r2SCAN predicts that stannous sulfate (SnSO₄) (Pnma) has a crystallographic density Dx of 3.99 g/cc, a signed distance to the hull of all other phases (positive above) of 39 meV per atom and a cohesive energy of 4.36 eV/atom. As measured, it has a density of 4.15 g/cm³ (orthorhombic, 298 K).
r2SCAN predicts that titanium arsenide (TiAs) (Fm3̄m) has a crystallographic density Dx of 5.87 g/cc, a cohesive energy of 4.74 eV/atom and a total DOS at the Fermi energy of 0.623 per eV per atom.